Simulation summary

## amorphous SiO2 with 2.1 OSiMe3 and 2.1 OH per nm², surface Si atom (bonded to O and 2 C, and to F of the adsorbate; 1.3 Å below the adsorbate-free surface's top heavy atom) beside reacted MoF6 (split into CH3F5Mo (with CH3 from the slab, with no bond to the surface) and F (on Si)), adsorbed at a surface density of 0.69 × 10¹⁴ per cm²
r2SCAN on r2SCAN+rVV10 geometries results
remark: one small patch, and a learned potential made the glass; the surface is metastable, as it has a lower form; other products may be lower
Bader charge of Si (ground state): 3.01 e
Bader charge of Si (with the core hole, counting its charge): 2.55 e

## bare Si(100), with buckled dimers (p(2×2)), surface Si atom (bonded to 3 Si, and to O of the adsorbate; 0.5 Å below the adsorbate-free surface's top heavy atom) beside intact adsorbed Mo(CO)6, coverage 0.85 per nm²
r2SCAN on r2SCAN+rVV10 geometries results
remark: at best metastable, as a reacted form is lower
Bader charge of Si (ground state): 0.40 e
Bader charge of Si (with the core hole, counting its charge): -0.51 e